First-principles data

compound	space group	theory	calculated lowest direct bandgap [eV]	measured
ordered GaP0.6As0.4	Cm	HSE06	2.269	GaP0.6As0.4 (alloy, F-43m): smallest direct gap 2.16 eV (polycrystal, 1e+17 carriers per cm³, 300 K, electroreflectance)